compound & space group & system & method & remark & result \\
\hline
low quartz (silica) & - & pair made of a vacant oxygen site and phosphorus substituting for silicon ($\mathrm{Va_{O}}$–$\mathrm{P_{Si}}$), charge -1, atom: Si with 4 O at 1.63 to 1.88 Å and 1 P at 2.33 Å, 1.2 Å from the defect & DFT-r2SCAN & - & ground-state q$_{Bader}$(Si) 2.95 e; shift in the QTAIM atomic charge of Si from its value in the defect-free crystal -0.28 e \\
4H-silicon carbide & - & pair made of a vacant carbon site and oxygen substituting for carbon ($\mathrm{Va_{C}}$–$\mathrm{O_{C}}$), 4H polytype, charge +2, on the C site with 4 Si at 1.89 Å and the C site with 4 Si at 1.88 to 1.90 Å, atom: Si with 2 C at 1.93 Å and 1 Si at 2.36 Å, 1.4 Å from the defect & DFT-r2SCAN & the vacancy's electrons may be shared out unevenly & ground-state q$_{Bader}$(Si) 1.15 e; shift in the QTAIM atomic charge of Si from its value in the defect-free crystal -1.58 e \\
bare NiSi(010), in the setting Pnma, whose b is the shortest axis & - & surface Si atom (bonded to 4 Ni and Si, and to C of the adsorbate; 0.1 Å above the adsorbate-free surface's top heavy atom; one of 2 alike) beside reacted RuCp2 (rearranged), coverage 0.89 per nm² & r2SCAN on r2SCAN+rVV10 geometries & the thin slab distorts; the surface is metastable, as it has a lower form; other products may be lower & ground-state partial charge on Si from Bader analysis 0.95 e; Bader charge on Si in the core-hole state, including the charge of the hole 0.02 e \\
hydrogen-passivated Si(100)-2×1 surface with a single H on every dimer atom & - & surface Si atom (bonded to 3 Si, and to Hf of the adsorbate; 0.2 Å above the adsorbate-free surface's top heavy atom) beside the adsorbed product of the step Si-H* + HfCp(NMe2)3 → Si-Hf(C5H5)(NMe2)2* + HNMe2, 0.85 nm⁻² coverage & r2SCAN on r2SCAN+rVV10 geometries & the product may have lower forms & ground-state partial charge on Si from Bader analysis -0.20 e; Bader charge on Si in the core-hole state, including the charge of the hole -1.34 e \\
Si0.5Ge0.5(100)-(2×1), with one H on each dimer atom & - & surface Si atom (bonded to 3 Ge, and to O of the adsorbate; level with the adsorbate-free surface's top heavy atom) beside reacted acetone (turned into C3H7O (with H from the slab, on Si)), coverage 0.82 per nm² & r2SCAN on r2SCAN+rVV10 geometries & one random arrangement of the alloy; other products may be lower & ground-state partial charge on Si from Bader analysis 1.20 e; Bader charge on Si in the core-hole state, including the charge of the hole 0.47 e \\
β-silicon nitride & - & phosphorus substituting for nitrogen ($\mathrm{P_{N}}$), q = 0, 3-fold coordinated N site, host N–Si bond lengths 1.73–1.74 Å & DFT-r2SCAN & - & Si Bader charge averaged over 3 atoms located 2.1 Å from the center of the defect 2.93 e; N Bader charge averaged over 4 atoms located 2.8 Å from the center of the defect -2.30 e; Bader charge on a single Si atom at 3.0 Å from the defect centre 3.08 e; N Bader charge averaged over 2 atoms located 3.1 Å from the center of the defect -2.31 e; Bader charge on a single N atom at 3.3 Å from the defect centre -2.33 e; N Bader charge averaged over 2 atoms located 3.4 Å from the center of the defect -2.31 e \\
single interstitial Si atom in a-Cu$_{50}$Ta$_{50}$ & - & optimized from starting points in the largest free-volume pockets, avg. over sites & DFT-r2SCAN & a learned potential made the glass & atoms-in-molecules (AIM) charge on Si at the saddle of the easiest diffusion jump -0.36 e; Bader volume of Si at the saddle point of the lowest-barrier hop 14.7 Å^3; magnetic moment of Si at the easiest hop's saddle 0.0 μB; d$_{NN}$(Si) at the saddle point of the lowest-barrier hop 2.22 Å \\
wurtzite gallium nitride & - & pair made of a fluorine interstitial defect and silicon substituting for gallium ($\mathrm{F_{i}}$–$\mathrm{Si_{Ga}}$), charge 0, atom: Si with 1 F at 1.79 Å and 4 N at 1.83 to 1.85 Å, part of the defect & DFT-r2SCAN & - & ground-state q$_{Bader}$(Si) 3.05 e \\
bare CoSi2(111), ending in a Si-Co-Si trilayer & - & surface Si atom (bonded to 3 Co and 3 Si, and to C of the adsorbate; level with the adsorbate-free surface's top heavy atom) beside reacted GaEt3 (split into C4H10Ga (on Co and Si) and C2H5 (on Si)), coverage 0.91 per nm² & r2SCAN on r2SCAN+rVV10 geometries & other products may be lower & ground-state partial charge on Si from Bader analysis 1.04 e; Bader charge on Si in the core-hole state, including the charge of the hole -0.03 e \\
Ru (ruthenium) & P6$_3$/mmc & silicon on a ruthenium site at a coherent twin boundary (CTB) on (10$\bar{1}$1) & DFT-r2SCAN & - & net Bader charge on Si at the tighter of the fault-plane sites 0.40 e; distance from Si to its nearest atom, on the tighter site in the fault plane 2.499 Å; Q$_{Bader}$(Si), far from the fault 0.34 e; nearest-neighbor distance of Si far from the fault 2.644 Å; relaxation volume at a bulk-like site far from the fault plane -0.9 Å^3 \\
clean a-InGaZnO$_4$ slab & - & Si atom (bonded to N and 3 C) of intact adsorbed SiMe3(NMe2), 0.86 nm⁻² coverage & r2SCAN on r2SCAN+rVV10 geometries & one small patch, and a learned potential made the glass & ground-state partial charge on Si from Bader analysis 2.84 e; Bader charge on Si in the core-hole state, including the charge of the hole 2.00 e; adsorbate's uptake of Bader electrons in response to core ionisation (overstates the charge transfer) 0.12 \\
IrAl & Pm$\bar{3}$m & substitutional Si on the Al sublattice at an anti-phase boundary on (110), 1/2[1$\bar{1}$1] shift, after a sideways translation away from the ideal geometry & DFT-r2SCAN & - & silicon Bader net charge at the nearest site to the fault plane 1.08 e; nearest-neighbour distance of Si at the site closest to the fault plane 2.469 Å; Q$_{Bader}$(Si), far from the fault 1.27 e; nearest-neighbor distance of Si far from the fault 2.541 Å; relaxation volume at a bulk-like site far from the fault plane -0.7 Å^3 \\
WC (tungsten carbide) & P$\bar{6}$m2 & silicon diffusion via vacancies, replacing tungsten, with a tungsten-site vacancy as its partner & DFT-r2SCAN & - & Q$_{Bader}$(Si), lowest-energy state 2.74 e; Si magnetic moment in the lowest-energy configuration 0.0 μB; defect relaxation volume in the ground state -0.3 Å^3; shortest Si-C distance in the lowest-energy state 1.79 Å \\
Al (aluminum) & Fm$\bar{3}$m & silicon on a lattice site ($\mathrm{Si_{Al}}$), 108-atom host supercell & DFT-r2SCAN & - & partial charge on silicon from Bader analysis -1.66 e; shortest silicon-aluminum distance 2.80 Å; offset Δr(Si) from the lattice site 0.00 Å; nearest-neighbour coordination of silicon 12; relaxation volume -2.0 Å^3; isotropic part of the elastic dipole tensor -1.2 eV \\
RuAl(110) (clean surface) & - & Si atom (bonded to 2 H, and to 2 Ru of the surface) of intact adsorbed SiH2, 1.00 nm⁻² coverage & r2SCAN on r2SCAN+rVV10 geometries & at best metastable, as a reacted form is lower & ground-state partial charge on Si from Bader analysis 1.54 e; Bader charge on Si in the core-hole state, including the charge of the hole 0.45 e; adsorbate's uptake of Bader electrons in response to core ionisation (overstates the charge transfer) 1.47 \\
sinoite (disilicon dinitride oxide) & - & pair made of a hydrogen interstitial defect and phosphorus substituting for silicon ($\mathrm{H_{i}}$–$\mathrm{P_{Si}}$), charge state 0 & DFT-r2SCAN & - & Bader charge on a single Si atom at 2.9 Å from the defect centre 3.12 e; Si Bader charge averaged over 2 atoms located 3.3 Å from the center of the defect 3.13 e; Bader charge on a single O atom at 3.4 Å from the defect centre -1.64 e; N Bader charge averaged over 2 atoms located 3.4 Å from the center of the defect -2.31 e; Si Bader charge averaged over 2 atoms located 3.7 Å from the center of the defect 3.12 e; Bader charge on a single N atom at 4.1 Å from the defect centre -2.30 e \\